r²SCAN run on orthorhombic BaCoUS3 (Cmcm, No. 63) finished: average Bader charge of Ba = 1.46 e, average Bader charge of Co = 0.44 e, average Bader charge of U = 1.87 e, average Bader charge of S = -1.26 e
r²SCAN run on orthorhombic Ca3In2Sn (Cmmm, No. 65) finished: average Bader charge of Ca = 1.32 e, average Bader charge of In = -1.14 e, average Bader charge of Sn = -1.66 e
r²SCAN+U run on triclinic SnVO(PO4) (P-1, No. 2) finished: average Bader charge of Sn = 1.48 e, average Bader charge of V = 2.02 e, average Bader charge of P = 3.88 e, average Bader charge of O = -1.48 e
r²SCAN run on tetragonal YIr2In7 (I4/mmm, No. 139) finished: average Bader charge of Y = 1.50 e, average Bader charge of Ir = -1.37 e, average Bader charge of In = 0.18 e
r²SCAN+U run on monoclinic BiNi2BP2O10 (P2_1/m, No. 11) finished: average Bader charge of Bi = 2.07 e, average Bader charge of Ni = 1.42 e, average Bader charge of B = 2.45 e, average Bader charge of P = 3.89 e, average Bader charge of O = -1.51 e
r²SCAN run on MnRh2Zn (P4/mmm) finished: average Bader charge of Mn = 0.85 e, average Bader charge of Rh = -0.64 e, average Bader charge of Zn = 0.43 e
r²SCAN run on monoclinic Li2Nb4O11 (C2/c, No. 15) finished: average Bader charge of Li = 0.92 e, average Bader charge of Nb = 2.91 e, average Bader charge of O = -1.23 e
r²SCAN run on trigonal BaBi(PO4)2 (P-3, No. 147) finished: average Bader charge of Ba = 1.72 e, average Bader charge of Bi = 2.34 e, average Bader charge of P = 3.86 e, average Bader charge of O = -1.47 e